With PBE+D3(BJ), we obtain for Al3P2As (#156) a lowest zone-center optical phonon frequency (negative if imaginary) of 75.54 1/cm.